Computed values

Within r²SCAN, ThB4O8 (space group C2/c) is found to have an average net Bader charge per Th atom of 2.89 e, an average net Bader charge per B atom of 2.44 e and an average net Bader charge per O atom of -1.58 e.

Within r²SCAN, Ti4Al2CO (space group P-3m1) is found to have a bare intraband plasma frequency ħω_p of 2.81 eV, a minimum principal-axis bare plasma energy ħω_p,min of 1.42 eV, a lowest bulk plasmon energy of 16.11 eV, a solar absorptance of an opaque sample of 46 %, a luminous transmittance T_lum for a 10 nm thin film of 25 % and a spectral width of the hyperbolic regime of 0.00 eV.